Simulation summary

According to WC, a neutral Ti-on-Ge antisite in Ti2VGe2 (space group P4/mbm) (30-atom cell, from the pure elements) (remark: doubtful: it includes the strain energy of another functional's geometry) has a formation energy of 2.80 eV. According to HISS, Cr3 V1 W2 (101) (space group P4/mmm, #123) (t_film = 11.2 Å) has a density of states within about 0.2 eV of the Fermi level of 0.497 states/eV per atom. According to r2SCAN, a neutral Al-on-Ca antisite defect in Ag3 Al1 Ca2 Ga4 (space group P4̄m2, #115) (30-atom host supercell) has a density of states within about 0.4 eV of the Fermi level of 0.383 states/eV per atom. According to r2SCAN, Cu1 O8 P2 Sr2 (001) (space group C2/m, #12) (t_film = 6.3 Å) (remark: not the ground state) has an ionization potential of 5.90 eV. At the r²SCAN+rVV10 level, At5 K4 Na1 (112̄0) (space group R3̄m, #166) (t_film = 10.0 Å) shows a computed smallest direct gap of 3.338 eV. According to HSE06, a neutral Rh-site vacancy (4-fold site) in Ba2 Ir1 Rh3 Sn4 (space group P4̄m2, #115) (relative to the pure elements, supercell of 30 atoms) (remark: doubtful: it includes the strain energy of another functional's geometry) has a formation energy of 1.17 eV. According to PBEsol, Mn1 Sn2 Zr6 (space group P6̄2m, #189) has a bulk modulus of 115 GPa. According to r²SCAN+SOC, Au-site In in Au6 Ba2 Mg1 Si1 (space group R3̄m, #166) (1 in every 18 substituted) (remark: doubtful: it includes the strain energy of another functional's geometry) has a substitution energy of 0.57 eV. According to BLYP, Mo1 Nb1 Ta2 W2 (space group I4mm, #107) has a computed band gap of 0.00 eV. At the PBEsol level, Ba1 Ga2 In2 (100) (space group I4/mmm, #139) (t_film = 9.5 Å) shows a surface energy of 0.69 J/m2. According to PBEsol, a neutral W-site vacancy (next to 4 Ti and 4 W) in Ta1 Ti1 W2 (space group P3̄m1, #164) (36-atom host supercell) has a density of states within about 0.4 eV of the Fermi level of 1.051 states/eV per atom. According to OFR2, Cr1 N2 Ti1 (space group P3̄m1, #164) (remark: not the ground state) has a density of states within about 0.4 eV of the Fermi level of 0.431 states/eV per atom, a spin polarisation near the Fermi level of 25.08 % and a largest spin moment on one atom of 2.773 μB.